We ran LDA on Na3Ba2CaSb2Bi (Amm2) (remark: doubtful: it includes the strain energy of another functional's geometry) and found that its ΔHf is -0.89 eV per atom.

We ran rev-vdW-DF2 on a two-dimensional crystal of Ge2SeTe (Pmc21) (1-layer-thick film) and found that its ΔHf is -0.02 eV per atom.

We ran PBEsol on LaNO2Sc2 (P-3m1) and found that its ΔHf is -2.73 eV per atom.

We ran OFR2 on BaCa4Zn (P4/mmm) (remark: doubtful: it includes the strain energy of another functional's geometry) and found that its ΔHf is -0.03 eV per atom.

We ran rev-vdW-DF2 on CaPtSi (P213) (remark: doubtful: it includes the strain energy of another functional's geometry) and found that its ΔHf is -0.96 eV per atom.

When BiGa4P3 (P-43m) is calculated with SG4, the ΔHf is -0.15 eV per atom.

We ran HSE06 on Ag2In2Sn (P4/mbm) (remark: doubtful: it includes the strain energy of another functional's geometry) and found that its ΔHf is 0.07 eV per atom.

When Cd3S2Te (P63mc) is calculated with HSE06, the ΔHf is -0.68 eV per atom.

When ScAgZn2 (F-43m) is calculated with PBEsol, the ΔHf is -0.29 eV per atom.

When intermetallic Ti3NbCo4Cu2 (Amm2) is calculated with PET-OMat-S (machine-learned potential), the ΔHf is -0.19 eV per atom.

When Ga4In4Se7Te (Pm) is calculated with r2SCAN+D3(BJ), the ΔHf is -0.62 eV per atom.

We ran r2SCAN+rVV10 on intermetallic Au3Ag (P63/mmc) (remark: doubtful: it includes the strain energy of another functional's geometry) and found that its ΔHf is -0.05 eV per atom.

When BiBr4Te2 (P-1) is calculated with rVV10, the ΔHf is -0.69 eV per atom.

We ran PBEsol on KLi2Au3P2 (potassium lithium gold phosphide) (R-3m) and found that its ΔHf is -0.40 eV per atom.

We ran PBEsol on intermetallic VIr2Zn (P4/mmm) and found that its ΔHf is -0.40 eV per atom.

When magnesium germanide (P-62m) is calculated with r2SCAN+SOC, the ΔHf is -0.25 eV per atom. Experiment gives Mg2Ge (cubic, Fm-3m) a formation enthalpy of -115.2 kJ/mol, or -0.398 eV/atom (298 K).